Calculated properties

At the r2SCAN+rVV10 level, LaHCl2 (P63/mmc) shows an energy of exfoliation of 11.7 meV/Å², an energy cost per atom of exfoliating a layer of 41 meV/atom, a depth of the monolayer valence band maximum below the vacuum level of 7.92 eV and a χ (monolayer) of 3.19 eV.
At the r2SCAN+rVV10 level, YSeI (No. 59) shows an energy of exfoliation of 12.2 meV/Å², an energy cost per atom of exfoliating a layer of 48 meV/atom, a depth of the monolayer valence band maximum below the vacuum level of 6.64 eV and a χ (monolayer) of 3.86 eV.
At the r2SCAN+rVV10 level, ordered NbSe0.5S1.5 (No. 166) shows an energy of exfoliation of 22.0 meV/Å², an energy cost per atom of exfoliating a layer of 73 meV/atom, an interlayer binding energy for an energetically more favourable stacking of 24.4 meV/Å², a Fermi-level DOS of the isolated layer of 0.54 per eV per atom and a Φ_monolayer of 5.32 eV.
At the r2SCAN+rVV10 level, In(NH3)(NH2)F2 (No. 14) shows an energy of exfoliation of 28.0 meV/Å², an energy cost per atom of exfoliating a layer of 45 meV/atom, a depth of the monolayer valence band maximum below the vacuum level of 6.35 eV, a χ (monolayer) of 1.81 eV and a monolayer thickness t (top to bottom atomic plane) of 4.92 Å.
According to r2SCAN+rVV10, Nb2PdSe4S2 (No. 12) has an energy of exfoliation of 22.1 meV/Å², an energy cost per atom of exfoliating a layer of 77 meV/atom, a Fermi-level DOS of the isolated layer of 0.19 per eV per atom, an energy overlap between the valence and conduction bands of a single layer of 0.54 eV and a Φ_monolayer of 5.34 eV.
According to r2SCAN+rVV10, CuSeO3 (No. 12) has an energy of exfoliation of 22.8 meV/Å², an energy cost per atom of exfoliating a layer of 52 meV/atom, a depth of the monolayer valence band maximum below the vacuum level of 5.76 eV and a χ (monolayer) of 4.31 eV.
At the r2SCAN+rVV10 level, AlTe (No. 42) shows an energy of exfoliation of 12.8 meV/Å², an energy cost per atom of exfoliating a layer of 46 meV/atom and an interlayer binding energy for an energetically more favourable stacking of 13.9 meV/Å².
According to r2SCAN+rVV10, C7H9CuMo3N5O10 (No. 11) has an energy of exfoliation of 30.8 meV/Å², an energy cost per atom of exfoliating a layer of 29 meV/atom, a depth of the monolayer valence band maximum below the vacuum level of 6.09 eV and a χ (monolayer) of 4.57 eV.
According to r2SCAN+rVV10, LaSbOSe2 (No. 129) has an energy of exfoliation of 30.3 meV/Å², an energy cost per atom of exfoliating a layer of 50 meV/atom, a depth of the monolayer valence band maximum below the vacuum level of 4.90 eV and a χ (monolayer) of 4.77 eV.
According to r2SCAN+rVV10, ZnS2O6Cl2 (No. 147) has an energy of exfoliation of 7.1 meV/Å², an energy cost per atom of exfoliating a layer of 13 meV/atom, a depth of the monolayer valence band maximum below the vacuum level of 7.84 eV and a χ (monolayer) of 2.97 eV.
At the r2SCAN+rVV10 level, AlCl2F (No. 71) shows an energy of exfoliation of 13.3 meV/Å², an energy cost per atom of exfoliating a layer of 40 meV/atom, a depth of the monolayer valence band maximum below the vacuum level of 8.10 eV, a χ (monolayer) of 1.97 eV and a monolayer thickness t (top to bottom atomic plane) of 3.21 Å.
According to r2SCAN+rVV10, ZrSe3 (Cmcm) has an energy of exfoliation of 18.1 meV/Å², an energy cost per atom of exfoliating a layer of 46 meV/atom, an interlayer binding energy for an energetically more favourable stacking of 20.5 meV/Å² and a depth of the monolayer valence band maximum below the vacuum level of 5.64 eV.
According to r2SCAN+rVV10, SrCaN (No. 160) has an energy of exfoliation of 69.4 meV/Å², an energy cost per atom of exfoliating a layer of 273 meV/atom, a Fermi-level DOS of the isolated layer of 0.52 per eV per atom, a ΔV_vac across the monolayer of 0.10 eV and a monolayer thickness t (top to bottom atomic plane) of 2.62 Å.
At the r2SCAN+rVV10 level, ZrF (No. 166) shows an energy of exfoliation of 20.0 meV/Å², an energy cost per atom of exfoliating a layer of 46 meV/atom, an interlayer binding energy for an energetically more favourable stacking of 26.5 meV/Å², a Fermi-level DOS of the isolated layer of 0.25 per eV per atom and an energy overlap between the valence and conduction bands of a single layer of 0.33 eV.
At the r2SCAN+rVV10 level, AsTeSe4 (No. 12) shows an energy of exfoliation of 22.2 meV/Å², an energy cost per atom of exfoliating a layer of 90 meV/atom, a Fermi-level DOS of the isolated layer of 0.39 per eV per atom, a Φ_monolayer of 5.56 eV and a monolayer thickness t (top to bottom atomic plane) of 3.33 Å.
At the r2SCAN+rVV10 level, MoTeSe (No. 164) shows an energy of exfoliation of 23.2 meV/Å², an energy cost per atom of exfoliating a layer of 78 meV/atom, a ΔV_vac across the monolayer of 0.79 eV, a monolayer thickness t (top to bottom atomic plane) of 3.45 Å and a lattice strain on going from bulk to free-standing monolayer of 0.0 %.